## CaMg₂Pd [Cmcm]
r2SCAN meta-GGA results
Fermi velocity: 6.67 10⁵ m/s

## Ti3Ni20P6 [R3m]
r2SCAN meta-GGA results
Fermi velocity: 1.10 10⁵ m/s

## Zr2TiPd [Cmcm]
r2SCAN meta-GGA results
Fermi velocity: 2.20 10⁵ m/s

## Pa₃RhRu₂Sn₃ [P6̄2m]
r2SCAN meta-GGA results
Fermi velocity: 1.74 10⁵ m/s

## HfOs2 [P63/mmc]
r2SCAN meta-GGA results
Fermi velocity: 2.51 10⁵ m/s

## Al₉La₂Rh₃ [Cmcm]
r2SCAN meta-GGA results
Fermi velocity: 3.52 10⁵ m/s

## Os₂Pa [Cmc2₁]
r2SCAN meta-GGA results
Fermi velocity: 2.80 10⁵ m/s

## BiNi₂Y₅ [I4/mcm]
r2SCAN meta-GGA results
Fermi velocity: 1.98 10⁵ m/s

## HgHoSc [Pnma]
r2SCAN meta-GGA results
Fermi velocity: 2.80 10⁵ m/s

## NdRhSn [P6̄2m]
r2SCAN meta-GGA results
Fermi velocity: 2.98 10⁵ m/s

## Ho₂Pt [Pnma]
r2SCAN meta-GGA results
Fermi velocity: 2.71 10⁵ m/s

## alpha2-AlTi₃
r2SCAN meta-GGA results
Fermi velocity: 2.53 10⁵ m/s

## PrPa2Ni3 [Cmcm]
r2SCAN meta-GGA results
Fermi velocity: 2.48 10⁵ m/s

## ZrCoSn [P-62m]
r2SCAN meta-GGA results
Fermi velocity: 3.16 10⁵ m/s

## BiY₅Zn₂ [I4/mcm]
r2SCAN meta-GGA results
Fermi velocity: 2.24 10⁵ m/s

## Heusler GaNi₂Zr [Fm3̄m]
r2SCAN meta-GGA results
Fermi velocity: 3.48 10⁵ m/s

## Pa2Ni2In [P4/mbm]
r2SCAN meta-GGA results
Fermi velocity: 3.11 10⁵ m/s

## LaRhSn [P6̄2m]
r2SCAN meta-GGA results
Fermi velocity: 2.66 10⁵ m/s

## Ru₃Si₂Th [P6₃/mcm]
r2SCAN meta-GGA results
Fermi velocity: 4.47 10⁵ m/s